With HSE06 hybrid DFT, we obtain for Cr on Si's site in α-quartz SiO2 [P3221] (charge 0, spin 1, about C2 symmetry, nucleus: O with 1 Si at 1.62 Å and 1 Cr at 1.74 Å, 1.74 Å from the atom with the most spin, mean of 2 alike, the higher in isotropic coupling's size of 2 such) a ¹⁷O A-tensor eigenvalue of smallest magnitude of 0.10 MHz, a ¹⁷O HFC principal value A<sub>ii</sub> (second largest in magnitude) of -2.79 MHz, an oxygen-17 hyperfine interaction tensor eigenvalue farthest from zero of 8.02 MHz and a core-polarization contribution to the ¹⁷O isotropic hyperfine coupling constant of 2.04 MHz. With HSE06 hybrid DFT, we obtain for indium at the hafnium position in baddeleyite-type HfO<sub>2</sub> (charge +1, spin 1, about C1 symmetry, nucleus: O with 2 Hf at 2.07 to 2.10 Å and 1 In at 2.08 Å, 2.77 Å from the atom with the most spin) (remark: a lower, rearranged state exists) a ¹⁷O A-tensor eigenvalue of smallest magnitude of -0.60 MHz, a ¹⁷O HFC principal value A<sub>ii</sub> (second largest in magnitude) of -6.80 MHz, an oxygen-17 hyperfine interaction tensor eigenvalue farthest from zero of -13.2 MHz and a core-polarization contribution to the ¹⁷O isotropic hyperfine coupling constant of 5.08 MHz.